First-principles data

AlCp adsorbed on Al/Ru-terminated RuAl(110) by rev-vdW-DF2 (remark: an adsorbate's ring lies on the surface, and has nearly left its metal) => zero-point energy change on adsorption -0.02 eV, net Bader charge on the adsorbate 0.44 e, work function change on adsorption (one adsorbate per 1.01 nm²) -0.71 eV, highest harmonic wavenumber of the adsorbate 3086 cm-1